DFT results

formula; space group; system; functional; remark; result; measured
Zr4C3N; R-3m; Co_i center; DFT (r2SCAN); -; "binding energy of an extra cobalt atom to the host lattice -4.99 eV; ΔV on adding one Co atom 14.0 Å^3; total magnetic moment of the cell with one extra Co atom relative to the pristine cell 0.00 μB"; -
BaPt5Si2; Immm; -; DFT (r2SCAN); -; mean atomic volume 17.8 Å^3/atom; -
CeMg2Rh; Cmcm; -; DFT (r2SCAN); the magnetic order is undecided; magnetization M 0.02 μB/atom; -
scandium sesquiselenide; Fddd; Mg_i center; the study of a defect (r2SCAN, against HSE06's band edges); -; "ΔH_f of the defect at E_F = E_VBM + E_g/2 in its most favorable growth limit -1.05 eV; formation energy of the interstitial with the Fermi level at midgap, referenced to the pure element -2.01 eV"; -
HfSeI (0 0 1) surface; P4_2/mmc; -; r2SCAN+rVV10; -; IP 4.37 eV; -
As14Te13S8; R-3; (0001) surface; r2SCAN+rVV10; -; IP 4.95 eV; -
TmNi4As2; P42/mnm; (211) surface; RPBE; -; DFT (RPBE) adsorption energy for N* 0.13 eV; -
lanthanum sulfoiodide; Pbca; -; DFT (r2SCAN); -; magnetization M 0.00 μB/atom; -
Ni5GaAl2 (1 1 4) surface; I4/mmm; ISPIN = 1; DFT (r2SCAN); -; vacuum work function 4.88 eV; -
Ba6ZrO8; I4/mmm; -; hybrid DFT (HSE06); -; "calculated minimum direct band gap 3.49 eV; calculated energy gap including spin-orbit interaction 3.46 eV"; -
Na2La2Pd24As16O; Amm2; ISPIN = 1; DFT (r2SCAN); -; "density 8.98 g/cm3; cohesive energy per atom 4.01 eV per atom; electronic density of states at the Fermi level N(E_F) 0.448 per eV per atom"; -
K3NaW2O8; C2/c; -; hybrid DFT (HSE06); -; calculated band-gap energy 6.63 eV; -
Y4HfN4; I4/m; -; DFT (r2SCAN); -; formation energy per atom -1.68 eV per atom; -
Mg9Sn5; P6_3/m; -; DFT (r2SCAN); -; "density 4.03 g/cm3; energy above the convex hull of competing phases 46 meV atom⁻¹; cohesive energy per atom 2.47 eV per atom; electronic density of states at the Fermi level N(E_F) 0.05 per eV per atom"; -
Pt3Te2 (11-23) surface; R32; -; DFT (r2SCAN); -; surface energy per unit area 0.71 J m⁻²; -
Mo2IrB2 (2 2 1) surface; Pnnm; -; DFT (r2SCAN); -; "adsorption energy E_ads of O at the r2SCAN level -1.14 eV; adsorption energy E_ads of N at the r2SCAN level -1.24 eV; nitrogen adsorption energy minus oxygen adsorption energy with the r2SCAN meta-GGA functional -0.102 eV"; -
Mg2HgTe3; Cc; Zn_i center; the study of a defect (r2SCAN+rVV10, against HSE06's band edges, with one trapped carrier's self-interaction removed); -; "ΔH_f of the defect at E_F = E_VBM + E_g/2 in its most favorable growth limit 1.57 eV; formation energy of the interstitial with the Fermi level at midgap, referenced to the pure element 0.82 eV"; -
siliceous ferrierite (silicon(IV) oxide); Immm; (0 0 1) surface; DFT (r2SCAN); may be polar; surface energy per unit area 1.16 J m⁻²; SiO2 (phase not stated): mean surface energy = 0.287 J/m²
gudmundite (FeSbS); -; -; DFT (r2SCAN); -; K_0 128 GPa; -
Bi5Cu4S10 (2 0 -1) surface; C2/m; -; r2SCAN+rVV10; -; surface energy per unit area 0.40 J m⁻²; -
Cu2SnTe3; Imm2; Vac_Cu^× center, μ_Cu at the Cu-rich limit; r2SCAN+rVV10; -; ΔE_f 0.17 eV; -
Zn4Ni5Te3O18; P3; -; r2SCAN+U; -; mean atomic volume 10.6 Å^3/atom; -
stannite-type copper magnesium tin sulfide (1 1 0) surface; -; -; DFT (r2SCAN); -; adsorption energy of intact H2 (r²SCAN) -0.16 eV; -
ScMo; Pm-3m; -; r2SCAN+rVV10; -; formation energy per atom 0.44 eV per atom; -
Tb3P2S; Immm; -; r2SCAN+rVV10; -; K_0 98 GPa; -
CaMg12; I4/mmm; -; DFT (r2SCAN); -; lowest E_f (antisite pair) 1.45 eV; -
KGaTe; Cmcm; -; r2SCAN+rVV10; -; magnetization M 0.00 μB/atom; -
Ba3HfSn12O16; Pm; (011) surface; DFT (r2SCAN); perhaps lowered by a distortion; surface energy per unit area 0.31 J m⁻²; -
ordered ZnTe0.875Se0.125; P-42m; -; r2SCAN+rVV10; -; K_0 54 GPa; -
defect chalcopyrite zinc gallium telluride; I-4; -; hybrid DFT (HSE06); -; calculated minimum direct band gap 1.99 eV; band gap = 1.35 eV (defect chalcopyrite, 298 K)
KYSe2; R-3m; -; r2SCAN+rVV10; -; mean atomic volume 28.5 Å^3/atom; -
FeO; C2/c; (111) surface; r2SCAN+U; -; surface energy per unit area 0.87 J m⁻²; -